Calculated properties

RbIn3Cr2O8(OH)6 (R-3m) / r2SCAN / phonon contribution to the Helmholtz free energy (T = 50 K) 124 meV atom⁻¹ / phonon contribution to the Helmholtz free energy (T = 100 K) 122 meV atom⁻¹ / phonon contribution to the Helmholtz free energy (T = 200 K) 112 meV atom⁻¹ / phonon contribution to the Helmholtz free energy (T = 298 K) 96 meV atom⁻¹ / phonon contribution to the Helmholtz free energy (T = 600 K) 16 meV atom⁻¹ / phonon contribution to the Helmholtz free energy (T = 1000 K) -140 meV atom⁻¹
CuGeAsS (R3m) / HSE06 with spin–orbit coupling / thermopower S (undoped, T = 300 K) -411 uV/K / thermopower S (undoped, T = 600 K) -229 uV/K / thermopower S (undoped, T = 900 K) -180 uV/K
vanadyl molybdate (VMoO5) (P4/n) / PBEsol+U / electronic contribution to the dielectric constant 4.93 / ionic part of the relative permittivity 3.49 / refraction index 2.22 / n_max − n_min 0.304 / reflectivity below the band gap 0.143 / high-frequency polarizability α_∞ 12.9 Å³ per formula unit
strontium gallate (SrGa2O4) (P21) / r2SCAN / most intense Raman peak 487 cm⁻¹ / percentage share of the strongest Raman line in the spectrum's area 19 / Raman efficiency (strongest line) 42 ×10⁻⁹ per cm per sr / summed Raman efficiency ΣS_i (all peaks) 220 ×10⁻⁹ per cm per sr / average electronic dielectric constant 3.17
C-type holmium oxide / r2SCAN / maximum phonon wavenumber 615 cm⁻¹ / maximum ω_LO(Γ) 613 cm⁻¹ / average phonon frequency 309 cm⁻¹ / first-moment Debye temperature 594 K / largest phonon band gap 53 cm⁻¹ / ZPVE 57.5 meV atom⁻¹ [experiment: Debye temperature 376.9 K (Mn2O3 type, polycrystal, 298 K, from elastic constants)]
YScGe2O7 (C2), electrons / HSE06 with spin–orbit coupling / (S²σ/τ)_max at T = 300 K 2.9 ×10¹⁰ W/(m K² s) / (S²σ/τ)_max at T = 600 K 7.7 ×10¹⁰ W/(m K² s) / (S²σ/τ)_max at T = 900 K 14 ×10¹⁰ W/(m K² s)
wurtzite ZnTe (P63mc), at 300 K / r²SCAN+rVV10 / frequency at which the normalised accumulated lattice thermal conductivity reaches 50% 33 cm⁻¹ / frequency at which the normalised accumulated lattice thermal conductivity reaches 90% 82 cm⁻¹
BaP15 (P-1), at 300 K / r²SCAN+rVV10 / median heat-carrier MFP 29 nm / median group velocity v_g of the heat carriers 2.6 km s⁻¹ / median lifetime of heat-carrying phonons 12 ps